When Cr on the Ge site (Cr_Ge) in argutite (GeO2) (charge +1, spin 1/2, about D2h symmetry, nucleus: Cr with 6 O at 1.84 to 1.88 Å, part of the defect and with the most spin) is calculated with DD-PBE0 on HSE06 geometries, the net spin on the atom (in its Voronoi cell) is 1.285 electrons. We ran LDA on perovskite (BaTiO3)_8 containing 4 Ba-site Sr and 4 Ti-site Zr (single stress-free SQS cell, P1, axes a_pc ≤ b_pc ≤ c_pc) (remark: the same calculation in PBEsol on the r2SCAN+rVV10 structure missed its lab check) and found that its optical permittivity along a is 5.36, its optical permittivity along b is 5.30 and its optical permittivity along c is 5.34.